Computed values

r²SCAN run on Hf3Co7Ni2 (R-3m, no. 166) finished: DOS at EF with SOC = 0.57 per eV per atom, cohesive energy per atom with spin-orbit coupling (SOC) = 5.22 eV atom⁻¹
r²SCAN run on Ag5Sn (C2/m, no. 12) finished: DOS at EF with SOC = 0.24 per eV per atom
r2SCAN+rVV10 run on Sb2AsP (R3m) finished: DOS at EF with SOC = 0.07 per eV per atom
r²SCAN run on YbSi3 (I4/mmm, no. 139) finished: DOS at EF with SOC = 0.67 per eV per atom
r²SCAN run on ScHf3Pt12 (P4/mmm) finished: DOS at EF with SOC = 0.27 per eV per atom, cohesive energy per atom with spin-orbit coupling (SOC) = 6.37 eV atom⁻¹
r²SCAN run on CrSnSeF2 (P4/mmm) finished: DOS at EF with SOC = 0.19 per eV per atom
r²SCAN run on Ta3Ni7 (P-1, no. 2) finished: DOS at EF with SOC = 0.63 per eV per atom, cohesive energy per atom with spin-orbit coupling (SOC) = 5.76 eV atom⁻¹
r²SCAN run on WFe14Si (Cmmm, no. 65) finished: DOS at EF with SOC = 0.58 per eV per atom, cohesive energy per atom with spin-orbit coupling (SOC) = 4.80 eV atom⁻¹
r²SCAN run on YNi5Sn2 (Immm, no. 71) finished: DOS at EF with SOC = 0.81 per eV per atom
r²SCAN run on PbTiSbO6 (P-31c, no. 163) finished: DOS at EF with SOC = 0.30 per eV per atom
r²SCAN run on Ce7Pt3 (P63mc, no. 186) finished: DOS at EF with SOC = 1.64 per eV per atom
r²SCAN run on Mg4Pt5Sb4 (R3m) finished: DOS at EF with SOC = 0.37 per eV per atom
r²SCAN run on MgRh6Sb4 (P-6m2, no. 187) finished: DOS at EF with SOC = 0.48 per eV per atom
r²SCAN run on Hf2RhIrGe2 (Pmc21, no. 26) finished: DOS at EF with SOC = 0.62 per eV per atom
r²SCAN run on Ta3Ru4Zn (P4/mmm, no. 123) finished: DOS at EF with SOC = 0.46 per eV per atom, cohesive energy per atom with spin-orbit coupling (SOC) = 6.53 eV atom⁻¹
r²SCAN run on Hf2TaFe5B2 (P4/mbm, no. 127) finished: DOS at EF with SOC = 0.17 per eV per atom, cohesive energy per atom with spin-orbit coupling (SOC) = 5.79 eV atom⁻¹
r²SCAN run on Y2AgAu6 (C2/m, no. 12) finished: DOS at EF with SOC = 0.45 per eV per atom
r²SCAN run on Sr2Ir3PdSn4 (P-4m2, no. 115) finished: DOS at EF with SOC = 0.67 per eV per atom
r²SCAN run on Hf3Zr4 (P63/m, no. 176) finished: DOS at EF with SOC = 0.73 per eV per atom, cohesive energy per atom with spin-orbit coupling (SOC) = 5.77 eV atom⁻¹
r²SCAN run on Y5Pd2Te (I4/mcm, no. 140) finished: DOS at EF with SOC = 0.78 per eV per atom
r²SCAN run on Fe2RhIr3 (Cmcm, no. 63) finished: DOS at EF with SOC = 0.60 per eV per atom, cohesive energy per atom with spin-orbit coupling (SOC) = 5.73 eV atom⁻¹
r²SCAN run on Ba3MgAu3 (C2/m, no. 12) finished: DOS at EF with SOC = 0.68 per eV per atom
r²SCAN run on CaBe2Ge2-type SrPd2Sb2 finished: DOS at EF with SOC = 0.41 per eV per atom
r²SCAN run on MgPd6Te2 (P-62m, no. 189) finished: DOS at EF with SOC = 0.40 per eV per atom
r2SCAN+rVV10 run on Cu3PTe4 (Pmn21, no. 31) finished: DOS at EF with SOC = 0.15 per eV per atom
r²SCAN run on CeOsSi (P4/nmm, no. 129) finished: DOS at EF with SOC = 0.97 per eV per atom
r²SCAN run on Sr11Au4In9 (Cmmm, no. 65) finished: DOS at EF with SOC = 0.40 per eV per atom
r²SCAN run on MgWPd6 (P4/mmm, no. 123) finished: DOS at EF with SOC = 0.32 per eV per atom
r²SCAN run on Pd2PtAu6 (C2/m, no. 12) finished: DOS at EF with SOC = 0.34 per eV per atom
r²SCAN run on Hf3RuGa3 (Cmcm, no. 63) finished: DOS at EF with SOC = 0.49 per eV per atom
r2SCAN+rVV10 run on LiCeBi2 (P4/nmm, no. 129) finished: DOS at EF with SOC = 0.24 per eV per atom
r²SCAN run on NiPtAu (I4mm, no. 107) finished: DOS at EF with SOC = 0.84 per eV per atom